monoclinic hafnium oxide, Ba–F complex (Ba_{Hf}–F_{O}), 3-coordinate O site, mean O–Hf bond length 2.08 Å, spin-only moments 1 μB (charge -2) and 0 μB (charge -3)
functional: HSE06
remark: it has rearranged away from the named sites; one charge is never the lowest (negative U); such energies were too low in their lab check
optical ionization energy (vertical) for electron detrapping from charge -3: 1.06 eV

α-quartz silica [P3₂21], Al–H complex (Al_{Si}–Hᵢ), N↑ − N↓ equivalent to 0 μB at q = 0 and 1 μB at q = -1
functional: HSE06
remark: one charge is never the lowest (negative U); such energies were too low in their lab check
optical ionization energy (vertical) for electron detrapping from charge -1: 6.31 eV
vertical transition energy for radiative hole capture, initial charge state -1: 1.51 eV

wurtzite aluminum nitride, C-on-Al substitution (C_{Al}), overall spin moment 1 μB when the defect charge is -2, 0 μB when it is -3, metastable arrangement when it is -2
functional: r2SCAN
remark: one charge is never the lowest (negative U); such energies were too low in their lab check
optical ionization energy (vertical) for electron detrapping from charge -3: 1.72 eV
vertical transition energy for radiative hole capture, initial charge state -3: 3.18 eV

antiferrodistortive strontium titanate, Re-on-Ti substitution (Re_{Ti}), N↑ − N↓ equivalent to 2 μB at q = +1 and 3 μB at q = 0
functional: r2SCAN
remark: depends on the cell's size; may include a distortion of the host itself; such energies were too low in their lab check
optical ionization energy (vertical) for electron detrapping from charge 0: 1.15 eV
vertical transition energy for radiative hole capture, initial charge state 0: 1.15 eV

HZO [Pc], Al-on-Zr substitution (Al_{Zr}), N↑ − N↓ equivalent to 2 μB at q = +1 and 1 μB at q = 0
functional: HSE06
remark: the same atoms are lower as another defect; the host also self-traps holes; such energies were too low in their lab check
optical ionization energy (vertical) for hole detrapping from charge +1: 1.85 eV

cubic magnesium oxide [Fm3̄m], B-on-Mg substitution (B_{Mg}), N↑ − N↓ equivalent to 1 μB at q = 0 and 0 μB at q = -1
functional: r2SCAN
remark: such energies were too low in their lab check
optical ionization energy (vertical) for electron detrapping from charge -1: 2.92 eV
vertical transition energy for radiative hole capture, initial charge state -1: 2.77 eV

monoclinic ZrO2 [P21/c], Sr on Zr's site, net spin 1 μB at charge -1 and 0 μB at charge -2
functional: HSE06
remark: one charge is never the lowest (negative U); the host also self-traps holes; such energies were too low in their lab check
optical ionization energy (vertical) for hole detrapping from charge -1: 2.75 eV

α-Al2O3 [R-3c], vacancy of O next to a vacancy of O, net spin 0 μB at charge 0 and 1 μB at charge -1
functional: r2SCAN
remark: such energies were too low in their lab check
optical ionization energy (vertical) for electron detrapping from charge -1: 2.09 eV
vertical transition energy for radiative hole capture, initial charge state -1: 5.06 eV

beta-Si3N4 [P63/m], O on N's site next to interstitial H, on the N site with 3 Si neighbours at a mean 1.73 Å, net spin 1 μB at charge -1 and 0 μB at charge -2, in a metastable form at charge -2
functional: HSE06
remark: one charge is never the lowest (negative U); the pair isn't bound at some charges; such energies were too low in their lab check
optical ionization energy (vertical) for electron detrapping from charge -2: 2.48 eV
vertical transition energy for radiative hole capture, initial charge state -2: 3.28 eV

A-type lanthanum oxide, Fe-on-La substitution (Fe_{La}), overall spin moment 6 μB when the defect charge is +3, 7 μB when it is +2, metastable arrangement when it is +3
functional: DD-r2SCAN
remark: the same atoms are lower as another defect; may be a broken-symmetry spin state; the host also self-traps holes; such values missed their lab check
optical ionization energy (vertical) for hole detrapping from charge +3: 2.08 eV

wurtzite gallium nitride, Mn–vacancy complex (Mn_{Ga}–v_{N}), N↑ − N↓ equivalent to 5 μB at q = 0 and 4 μB at q = -1
functional: HSE06
remark: such energies were too low in their lab check
optical ionization energy (vertical) for electron detrapping from charge -1: 0.86 eV
vertical transition energy for radiative hole capture, initial charge state -1: 2.35 eV

InGaZnO4 [P2/m], interstitial O next to interstitial O, with its cations ordered, net spin 1 μB at charge -1 and 0 μB at charge -2
functional: DD-r2SCAN
remark: one charge is never the lowest (negative U); the pair isn't bound at some charges; such values missed their lab check
optical ionization energy (vertical) for electron detrapping from charge -2: 2.66 eV
vertical transition energy for radiative hole capture, initial charge state -2: 1.42 eV
optical ionization energy (vertical) for hole detrapping from charge -1: 4.06 eV

β-Ga2O3 [C2/m], S on O's site next to a vacancy of Ga, on the Ga site with 4 O neighbours at a mean 1.84 Å and the O site with 3 Ga neighbours at a mean 1.87 Å, net spin 0 μB at charge +3 and 1 μB at charge +2
functional: HSE06
remark: it has rearranged away from the named sites; the same atoms are lower as another defect; one charge is never the lowest (negative U); such energies were too low in their lab check
optical ionization energy (vertical) for electron detrapping from charge +2: 2.47 eV

rutile titanium dioxide, Ga-on-Ti substitution (Ga_{Ti}), N↑ − N↓ equivalent to 2 μB at q = +1 and 1 μB at q = 0
functional: DD-r2SCAN
remark: depends on the cell's size; the host also self-traps holes; such values missed their lab check
optical ionization energy (vertical) for hole detrapping from charge +1: 1.72 eV

Si2N2O [Cmc21], Bi on Si's site, net spin 1 μB at charge -2 and 0 μB at charge -3, in a metastable form at charge -2
functional: HSE06
remark: it has rearranged away from the named sites; one charge is never the lowest (negative U); the same atoms are lower as another defect; such energies were too low in their lab check
optical ionization energy (vertical) for electron detrapping from charge -3: 2.41 eV
vertical transition energy for radiative hole capture, initial charge state -3: 4.18 eV

zincblende aluminum arsenide, Ge-on-Al substitution (Ge_{Al}), N↑ − N↓ equivalent to 0 μB at q = +1 and 1 μB at q = 0
functional: HISS
remark: such values missed their lab check
optical ionization energy (vertical) for electron detrapping from charge 0: 0.47 eV
vertical transition energy for radiative hole capture, initial charge state 0: 1.91 eV
optical ionization energy (vertical) for hole detrapping from charge +1: 2.37 eV

2H-tungsten diselenide, Re-on-W substitution (Re_{W}), N↑ − N↓ equivalent to 1 μB at q = 0 and 0 μB at q = -1
functional: DD-r2SCAN
remark: such values missed their lab check
optical ionization energy (vertical) for electron detrapping from charge -1: 0.23 eV
vertical transition energy for radiative hole capture, initial charge state -1: 1.22 eV

cubic indium oxide, Mg-on-In substitution (Mg_{In}), In site type: 6 × O at mean 2.19 Å, spin polarization 1 μB at q = 0 and 0 μB at q = -1, metastable minimum used for q = -1
functional: DD-r2SCAN
remark: the same atoms are lower as another defect; the host also self-traps holes; such values missed their lab check
optical ionization energy (vertical) for hole detrapping from charge 0: 2.77 eV

diamond cubic Si [Fd-3m], Ga on Si's site next to Ga on Si's site, net spin 1 μB at charge -1 and 0 μB at charge -2
functional: r2SCAN
remark: the pair isn't bound at some charges; such energies were too low in their lab check
optical ionization energy (vertical) for electron detrapping from charge -2: 0.26 eV
vertical transition energy for radiative hole capture, initial charge state -2: 0.52 eV

4H-silicon carbide [P6₃mc], Ge–S complex (Ge_{Si}–S_{C}), hexagonal-site C plus hexagonal-site Si, spin moment 0 μB at q = +2, 1 μB at q = +1
functional: r2SCAN
remark: the pair isn't bound at some charges; such energies were too low in their lab check
optical ionization energy (vertical) for electron detrapping from charge +1: 1.12 eV
vertical transition energy for radiative hole capture, initial charge state +1: 1.49 eV

rutile GeO2 [P42/mnm], Pd on Ge's site, net spin 0 μB at charge 0 and 1 μB at charge -1
functional: r2SCAN
remark: such energies were too low in their lab check
optical ionization energy (vertical) for electron detrapping from charge -1: 1.23 eV
vertical transition energy for radiative hole capture, initial charge state -1: 1.27 eV

zinc-blende GaAs [F-43m], interstitial Rh, net spin 1 μB at charge 0 and 0 μB at charge -1
functional: HISS
remark: such values missed their lab check
optical ionization energy (vertical) for electron detrapping from charge -1: 0.81 eV
vertical transition energy for radiative hole capture, initial charge state -1: 0.91 eV

wurtzite zinc oxide, Cu–H complex (Cu_{Zn}–Hᵢ), N↑ − N↓ equivalent to 1 μB at q = +1 and 0 μB at q = 0
functional: r2SCAN
remark: such energies were too low in their lab check
optical ionization energy (vertical) for electron detrapping from charge 0: 1.25 eV

cubic Y2O3 [Ia-3], Zr on Y's site, on the Y site with 6 O neighbours at a mean 2.28 Å, net spin 1 μB at charge 0 and 0 μB at charge -1, in a metastable form at charge -1
functional: HISS
remark: a lower electronic state was found; such values missed their lab check
optical ionization energy (vertical) for electron detrapping from charge -1: 1.38 eV